Simulation summary

We ran the bands' velocities (r²SCAN, with PBEsol's spin-orbit correction) on ScHf2ZrOs4 (I4/mmm) (spin-orbit: if heavy) and found that its plasma energy ħω_p (r2SCAN) is 4.92 eV. When mitrofanovite Pt3Te4 (R-3m) is calculated with the bands' velocities (r²SCAN, with PBEsol's spin-orbit correction), the plasma energy ħω_p (r2SCAN) is 3.77 eV. We ran r2SCAN on Tm2Re3Os (P63/mmc) and found that its plasma energy ħω_p (r2SCAN) is 4.34 eV, its 300 K resistivity of 8-nm-wide square nanowires calculated with the r²SCAN functional is 58.8 μΩ·cm, its electron-phonon resistivity at 77 K in the Ziman approximation is 11.15 μΩ·cm, its r2SCAN Drude scattering time τ at 300 K is 4.4 fs, its r2SCAN phonon-limited TCR at 300 K is 0.350 % per K and its maximum-to-minimum directional resistivity ratio from the r²SCAN functional is 1.23. We ran r2SCAN on SmNiP (P63/mmc) and found that its plasma energy ħω_p (r2SCAN) is 3.29 eV, its 300 K resistivity of 8-nm-wide square nanowires calculated with the r²SCAN functional is 49.1 μΩ·cm, its electrical resistivity due to phonon scattering at 77 K, calculated with Ziman's formula and the r2SCAN functional is 5.92 μΩ·cm, its r2SCAN Drude scattering time τ at 300 K is 11.1 fs, its phonon-limited (1/ρ)(dρ/dT) at T = 300 K is 0.372 % per K and its maximum-to-minimum directional resistivity ratio from the r²SCAN functional is 2.13. We ran r2SCAN on Nb2VC2 (C2/m) and found that its plasma energy ħω_p (r2SCAN) is 3.84 eV, its 300 K resistivity of 8-nm-wide square nanowires calculated with the r²SCAN functional is 37.9 μΩ·cm, its electrical resistivity due to phonon scattering at 77 K, calculated with Ziman's formula and the r2SCAN functional is 2.40 μΩ·cm, its r2SCAN Drude scattering time τ at 300 K is 12.6 fs, its r2SCAN phonon-limited TCR at 300 K is 0.435 % per K and its maximum-to-minimum directional resistivity ratio from the r²SCAN functional is 1.54. When TmOs2 (P63/mmc) is calculated with r2SCAN, the plasma energy ħω_p (r2SCAN) is 4.07 eV, the 300 K resistivity of 8-nm-wide square nanowires calculated with the r²SCAN functional is 58.4 μΩ·cm, the electrical resistivity due to phonon scattering at 77 K, calculated with Ziman's formula and the r2SCAN functional is 15.74 μΩ·cm, the r2SCAN Drude scattering time τ at 300 K is 3.7 fs, the r2SCAN phonon-limited TCR at 300 K is 0.348 % per K and the resistivity anisotropy ρ_max/ρ_min is 2.01. We ran r2SCAN on FeN4 (P-1) and found that its plasma energy ħω_p (r2SCAN) is 1.77 eV, its 300 K resistivity of 8-nm-wide square nanowires calculated with the r²SCAN functional is 97.0 μΩ·cm, its electrical resistivity due to phonon scattering at 77 K, calculated with Ziman's formula and the r2SCAN functional is 1.62 μΩ·cm, its r2SCAN Drude scattering time τ at 300 K is 32.2 fs, its phonon-limited (1/ρ)(dρ/dT) at T = 300 K is 0.549 % per K and its maximum-to-minimum directional resistivity ratio from the r²SCAN functional is 4.57. We ran r2SCAN on Sc6Ir2O (P21/c) and found that its plasma energy ħω_p (r2SCAN) is 1.71 eV, its 300 K resistivity of 8-nm-wide square nanowires calculated with the r²SCAN functional is 230.1 μΩ·cm, its electrical resistivity due to phonon scattering at 77 K, calculated with Ziman's formula and the r2SCAN functional is 41.21 μΩ·cm, its Drude transport lifetime τtr at T = 300 K is 7.4 fs, its r2SCAN phonon-limited TCR at 300 K is 0.357 % per K and its maximum-to-minimum directional resistivity ratio from the r²SCAN functional is 1.46.